SCAN predicts that ordered Ga0.25Al0.75N (space group R-3m, rhombohedral) has a mean atomic volume of 8.5 Å3/atom.
DFT-HSE06 gives Sn2LiI5 (space group C2, monoclinic) a calculated lowest direct band-gap energy E_dir of 2.001 eV and a hole effective mass (harmonic mean over directions) of 0.379 m0.
DFT-PBEsol gives AlNi2W (space group P4/mmm, tetragonal) a Debye temperature (elastic) of 423.1 K.
DFT-PBEsol gives Ni3Ti2 (space group C2/m, monoclinic) (remark: without LO-TO splitting) a highest Γ-point phonon frequency of 299 cm-1.
DFT-r2SCAN predicts that Cs2SrPb2Se4 (space group C2/m) (-1% biaxial strain in the (001) plane) (remark: without LO-TO splitting) has a highest Γ-point phonon frequency of 179 cm-1.
PBE0 gives Zn2SnSeS3 (space group Cm) a calculated E_g of 3.29 eV.
MACE-MPA-0 (machine-learned potential) predicts that AuNiTe (space group P4/nmm, tetragonal) has a polycrystalline shear modulus in the Voigt-Reuss-Hill approximation of 12.56 GPa, a polycrystalline Young's modulus (Hill) of 35.64 GPa, an elastic stiffness constant C11 of 95.96 GPa, an elastic stiffness constant C12 of 57.52 GPa, an elastic stiffness constant C13 of 59.95 GPa and an elastic stiffness constant C33 of 117.2 GPa.
DFT-r2SCAN predicts that Mg2SnTl2Te4 (space group C2/m, monoclinic) has a mean atomic volume of 34.0 Å3/atom.
N12-SX gives Sn2NaAgCl6 (space group R3, rhombohedral) a calculated lowest direct band-gap energy E_dir of 4.527 eV.
r²SCAN+D3(BJ) predicts that ZnSe (space group P42/mnm) (remark: doubtful: it includes the strain energy of another functional's geometry) has an E_f of -0.77 eV atom⁻¹. Experiment gives ZnSe (F-43m) a formation enthalpy of -163.2 kJ/mol, or -0.8457 eV/atom (298 K).
mBEEF gives GaTi5 (space group Cmmm, orthorhombic) a DOS within ~0.2 eV of E_F of 1.211 states/eV per atom.
DFT-HSE06 predicts that ordered Ag2Si0.5Ge0.5Se3 (space group Cm, monoclinic) (with the lattice vectors of Ag4SiGeS6) has a calculated E_g of 0.63 eV.
DFT-PBEsol gives NbTa5N6 (space group P-6, hexagonal) a softest optical mode frequency at q = 0 (negative if unstable) of 149.7 cm-1, a basal-plane resistivity due to electron-phonon scattering at 300 K of 13.65 μΩ·cm, a c-axis electron-phonon resistivity at 300 K of 11.83 μΩ·cm, an electron-phonon coupling constant λ of 0.115 and an electron MFP at 300 K of 31.08 nm.
DFT-HSE06 predicts that MoNbSi (space group P-62m, hexagonal) has an elastic stiffness constant C33 of 367.5 GPa, an elastic stiffness constant C44 of 150.8 GPa, a ν (Hill average) of 0.271, a polycrystalline longitudinal elastic wave velocity v_l of 7.234 km s⁻¹, a shear sound speed (polycrystalline) of 4.055 km s⁻¹ and a Debye temperature (elastic) of 542.9 K.
PET-MAD-S 1.6 (machine-learned potential) predicts that AlGa4P3NSb (space group Cm, monoclinic) has a mean atomic volume of 19.5 Å3/atom.
DFT (LDA) predicts that Au3LiNa2C6 (space group R32, rhombohedral) has a mean atomic volume of 17.4 Å3/atom.
PET-OMAD-S (machine-learned potential) gives Ga4Ca2Sr (space group Immm, orthorhombic) (remark: without LO-TO splitting) a highest Γ-point phonon frequency of 201 cm-1.
r²SCAN+SOC gives Bi2YLa (space group R-3m, rhombohedral) (biaxial ε_∥ = +1%, (10-10) plane) a mean atomic volume of 34.4 Å3/atom.
DFT-r2SCAN predicts that HgCu2SiSe4 (space group I-42m, tetragonal) has a mean atomic volume of 22.5 Å3/atom.
SCAN0 predicts that tetragonal SrC2 (space group I4/mmm) (-4.5% biaxial strain in the (001) plane) has a calculated lowest direct band-gap energy E_dir of 4.461 eV.
M06 gives ordered Ga0.4Al0.6P0.2Sb0.8 (space group R3m, rhombohedral) a calculated lowest direct band-gap energy E_dir of 1.160 eV.
HSE06+D3(BJ) predicts that GeBiTe3 (space group R-3, rhombohedral) (+3% axial strain in the [1-100] direction) has a mean atomic volume of 31.5 Å3/atom.
vdW-DF3-opt2 gives ordered Hg0.4Zn0.6S0.6Se0.4 (space group R3m, rhombohedral) an E_f of -0.50 eV atom⁻¹.
DFT (LDA) predicts that Bi4Te4SeS (space group P2/m) has an E_f of -0.30 eV atom⁻¹.